Computed values

formula & symmetry & method & result \\
\hline
tetragonal Mg₅NiPd₂In₂ & #127 & r²SCAN & Ni 3d electron count per atom (filled states) 9.2; mean energy of the filled nickel 3d states measured from the Fermi level -1.59 eV; Pd 4d electron count per atom (filled states) 9.6; mean energy of the filled palladium 4d states measured from the Fermi level -3.33 eV; In 5s electron count per atom (filled states) 1.5; mean energy of the filled indium 5s states measured from the Fermi level -5.30 eV \\
tetragonal Ni₁₂Ga₃Al & #123 & r²SCAN & Al 3p electron count per atom (filled states) 2.4; mean energy of the filled aluminum 3p states measured from the Fermi level -4.34 eV \\
La2Cu3SnGe4 & P-4m2 & r²SCAN & Sn 5s electron count per atom (filled states) 1.3; mean energy of the filled tin 5s states measured from the Fermi level -8.47 eV; Sn 5p electron count per atom (filled states) 2.5; mean energy of the filled tin 5p states measured from the Fermi level -4.74 eV; Ge 4s electron count per atom (filled states) 1.4; mean energy of the filled germanium 4s states measured from the Fermi level -8.93 eV \\
tetragonal NdBi₂O₄Cl & #123 & r²SCAN & Nd 5d electron count per atom (filled states) 1.1; neodymium 5d band centre (filled states only, valence band top at zero) -2.62 eV; Bi 6s electron count per atom (filled states) 1.7; bismuth 6s band centre (filled states only, valence band top at zero) -8.18 eV; Bi 6p electron count per atom (filled states) 1.4; bismuth 6p band centre (filled states only, valence band top at zero) -3.20 eV \\
hexagonal Hf₃Cu₄Si₂ & #189 & r²SCAN & Hf 5d electron count per atom (filled states) 3.3; mean energy of the filled hafnium 5d states measured from the Fermi level -2.77 eV; Cu 3d electron count per atom (filled states) 9.7; mean energy of the filled copper 3d states measured from the Fermi level -3.60 eV; Si 3p electron count per atom (filled states) 3.2; mean energy of the filled silicon 3p states measured from the Fermi level -3.65 eV \\
cubic K₂NiCl₆ & #225 & r²SCAN+U+rVV10 & K 3p electron count per atom (filled states) 6.0; potassium 3p band centre (filled states only, valence band top at zero) -11.45 eV; Ni 3d electron count per atom (filled states) 8.3; nickel 3d band centre (filled states only, valence band top at zero) -3.67 eV; Cl 3p electron count per atom (filled states) 5.4; chlorine 3p band centre (filled states only, valence band top at zero) -1.80 eV \\
monoclinic CrSbF₁₀ & #14 & r²SCAN+U+rVV10 & Cr 3d electron count per atom (filled states) 3.6; chromium 3d band centre (filled states only, valence band top at zero) -4.49 eV; Sb 5s electron count per atom (filled states) 0.6; antimony 5s band centre (filled states only, valence band top at zero) -7.55 eV; Sb 5p electron count per atom (filled states) 0.8; antimony 5p band centre (filled states only, valence band top at zero) -4.21 eV \\
orthorhombic RbTlSO₄ & #63 & r²SCAN & S 3p electron count per atom (filled states) 1.2; sulfur 3p band centre (filled states only, valence band top at zero) -6.34 eV; O 2p electron count per atom (filled states) 4.9; oxygen 2p band centre (filled states only, valence band top at zero) -3.11 eV \\